Calculated properties

Calculations on hexagonal tin arsenide (SnAs) [P6_3/mmc, hexagonal] with LDA yield a cell volume per atom of 23 A^3/atom.
With GGA-PBEsol, we obtain for Y2O2Te [P-3m1] a cell volume per atom of 18 A^3/atom.